| compound | symmetry | system | method | workfunction [eV] |
|---|---|---|---|---|
| Ga₂CuPtCa(100) surface | P4/nmm | 6.4 Å film | SG4 | 3.81 |
| Al₂NbTa₂(100) surface | P4/mbm | 13.9 Å film | DFT-PBEsol | 4.41 |
| RhLaGe | - | (112̄0)-oriented film, about 8 Å thick (on the ordered crystal's own axes), with Pb for the outermost Ge | DFT (LDA) | 4.21 |
| Al₂Ga₂Rh₃(0001) surface | R3̄m | 6.7 Å film | DFT-HSE06 | 4.46 |
| MnGeTe₃ | R3̄ | ultrathin sheet, 1 layer | r2SCAN+rVV10 | 5.11 |
| Rh2Pd | P-3m1 | (0001) surface, 13.2 Å film | DFT-HSE06 | 5.10 |
| Zr2TiCu | - | (110) film, about 11 Å thick, with Mn for the outermost Cu | optB88-vdW | 3.98 |
| Fr2NbBr6 | Fm-3m | (110) surface, 3.8 Å film | HISS | 4.62 |
| InAl8 | I4/mmm | (100) surface, 17.6 Å film | DFT (LDA) | 4.17 |
| Mo₃TaTi₂(112̄0) surface | P3m1 | 9.1 Å film | DFT-HSE06 | 4.73 |
| CrB-type YGe(100) surface | - | 4.2 Å film | PBEsol+D3(BJ) | 3.71 |
| Au₆Ca₂Sb | - | (101̄0)-oriented film, about 11 Å thick (on the ordered crystal's own axes), with Pt for the outermost Au | rMS-RPBEl | 3.84 |
| V4AuAsN2 | P-6m2 | (11-20) surface, 4.5 Å film | DFT-HSE06 | 4.34 |
| RuCrNbTa | - | (110)-oriented film, about 11 Å thick, with Mn for the outermost Cr | r2SCAN-L | 4.50 |
| PtSe₄ | P2₁/c | ultrathin sheet, 1 layer | TM | 4.91 |
| In₃Se₂S₂(010) surface | C2/m | 9.6 Å film | DFT-r2SCAN | 4.73 |
| RuTi₃(010) surface | Cmcm | 13.3 Å film | DFT-r2SCAN | 4.17 |
| MoNb₁₁(010) surface | Cmmm | 20.8 Å film | BEEF-vdW | 4.69 |
| Ga₄Co₃Mn(110) surface | P4/mmm | 9.9 Å film | DFT-r2SCAN | 4.62 |
| Y3Ag8 | - | (001) film, about 11 Å thick ({210} on the underlying cubic axes), with Au for the outermost Ag | HSE12s | 4.05 |
| Hf₂Te(100) surface | C2/m | 15.1 Å film | DFT-HSE06 | 4.02 |
| GaRu₃Ti₂(101̄0) surface | P3̄m1 | 11.1 Å film | MS-B86bl | 3.97 |
| PtTi₂Si₂(100) surface | P4/mbm | 15.4 Å film | DFT-PBEsol | 3.98 |
| ZnAg₄Sc₅(110) surface | P4/mmm | 9.5 Å film | DFT-PBEsol | 3.71 |
| La2NiGa6 | Fm-3m | (111) surface, 5.1 Å film | r2SCAN+rVV10 | 3.02 |
| Al₃Ti₂ | - | (100)-oriented film, about 8 Å thick ({110} on the underlying cubic axes) | HISS | 3.68 |
| NiNbSi(100) surface | P4/nmm | 5.3 Å film | DFT-PBEsol | 4.43 |
| TiV2C2 | Immm | (010) surface, 6.0 Å film | HISS | 3.75 |
| Sn₂Co₄ScGe₄(001) surface | I4̄2m | 12.4 Å film | DFT-HSE06 | 4.75 |
| Cu₂RhMg₃(110) surface | P4/mmm | 11.1 Å film | rev-vdW-DF2 | 4.26 |
| PbO₂(100) surface | Pnma | 8.1 Å film | PBEsol+D3(BJ) | 6.91 |
| Rh₅Ta₄ | - | (100)-oriented film, about 8 Å thick ({110} on the underlying cubic axes), with Ru for the outermost Rh | DFT-r2SCAN | 3.84 |